1. free-standing (101) slab of tetragonal (P42/nmc) Hf0.5Zr0.5O2 with 6 cation layers, orientation referred to a 3.6 × 3.6 × 5.2 Å cell, alternate Hf and Zr planes, clean slab, 2 Dy replacing Hf and 1 O vacancy per 45 Å² lateral cell, dopants in the second cation plane: PBEsol on r2SCAN+rVV10 geometries (remark: not checked against measurements) solution energy per Dy, taking up bixbyite Dy2O3 and giving off monoclinic HfO2 -0.731 eV per Dy, doping-induced change in the vacuum level difference (dopant-side surface minus opposite surface) -1.01 eV
2. freestanding ZrO2 membrane with (001) faces and 6 cation layers, derived from the polar oIII polymorph (Pca2_1), polar direction [001], 1×2 periodicity, 2 each of OH⁻/H⁺ adsorbed on the positive/negative surface, 2 Zr-site Dy and 1 V_O, all per 53 Å² cell, dopants in the film's center: PBEsol on r2SCAN+rVV10 geometries (remark: not checked against measurements; the doped film is only metastable; includes a rearrangement of a face) solution energy per Dy, taking up bixbyite Dy2O3 and giving off monoclinic ZrO2 -0.150 eV per Dy